Computed values

DFT (PBEsol) predicts that Sc6Au5Ga (Cmmm) has a bulk modulus of 111 GPa.

HLE17 gives As2 S1 Sb4 Se2 (#12) a density of states within about 0.4 eV of the Fermi level of 0.121 states/eV per atom.